Simulation summary

- BiSbTe3, sheet: LDA IP 5.31 eV